Calculations on SnGe2SeTe2 (space group #8) with SevenNet-0 (machine-learned potential) yield an energy of formation of -0.22 eV per atom.

With PBEsol, we obtain for the ruthenium cobalt nickel silicide Ru2CoNi2Si10 (space group #160) an energy of formation of -0.45 eV per atom.

With PBEsol, we obtain for the scandium aluminum nitride Sc4AlN5 (space group #166) an energy of formation of -1.92 eV per atom.

With SevenNet-0 (machine-learned potential), we obtain for InGaTe2 (space group I222) (remark: doubtful: it relaxed to a cell whose proportions differ from the given one's by over 8%) an energy of formation of -0.28 eV per atom.

Calculations on Cu2CdSiO4 (space group #164) with optB88-vdW (remark: doubtful: it includes the strain energy of another functional's geometry) yield an energy of formation of -1.01 eV per atom.

Calculations on the hafnium zirconium oxide HfZr3O8 (space group #115) with revPBE yield an energy of formation of -3.21 eV per atom.

Calculations on the titanium tin oxide Ti2SnO6 (space group #21) with PBE yield an energy of formation of -2.46 eV per atom.

As measured, SiC (P63mc) has a formation enthalpy of -66.6 kJ/mol, or -0.345 eV/atom (4H). With rev-vdW-DF2, we obtain for 4H-silicon carbide (space group #186) (initial space group P63mc, form 1) an energy of formation of -0.29 eV per atom.